CdSnGeAsP (space group P1, No. 1) / r²SCAN / bulk modulus: 58 GPa
AgGa<sub>3</sub>As<sub>2</sub>Te<sub>2</sub>(001) slab (space group P-4m2, No. 115) / r2SCAN+rVV10 (remark: may be polar) / surface energy per unit area: 1.0 J m⁻²
V4Mo2O13 (space group P1) / r2SCAN+U / bulk modulus: 69 GPa
Ti<sub>5</sub>Si<sub>3</sub>N (space group P6<sub>3</sub>/mcm, No. 193) / r²SCAN / rms electron velocity at the Fermi level: 2.82 10⁵ m/s / plasma frequency along the a axis: 2.28 eV / ω<sub>p</sub>,b: 2.28 eV / c-axis plasma energy ħω_p: 3.07 eV
Y<sub>2</sub>TiO<sub>5</sub> (space group Cmc2<sub>1</sub>, No. 36) / r²SCAN / ρ: 4.36 g cm⁻³ / formation energy ΔE<sub>cp</sub> relative to the most competing phases: 118 meV per atom / cohesive energy (E<sub>coh</sub>): 7.00 eV atom⁻¹
Hg<sub>4</sub>TeS<sub>3</sub> (space group R3m, No. 160) / r2SCAN+rVV10 / average volume per atom: 28 Å³/atom
Ba<sub>2</sub>MnReO<sub>6</sub> (space group Fm-3m, No. 225) / r²SCAN / average volume per atom: 14 Å³/atom
In<sub>2</sub>TiF<sub>6</sub> (space group P-3m1, No. 164) / HSE06+D3 / computed E<sub>g</sub>^dir: 4.72 eV / ρ: 4.06 g cm⁻³ / formation energy ΔE<sub>cp</sub> relative to the most competing phases: 3 meV per atom